1. InBa2O4 (I4/mmm, No. 139): PBEsol (remark: doubtful) electrical resistivity at 300 K 109.4 uOhm cm